Simulation summary

[ωB97X-D3(BJ)] gaseous PbF4, name: lead tetrafluoride: Hirshfeld partial charge on lead = 0.99 e, per-atom F Hirshfeld charge = -0.25 e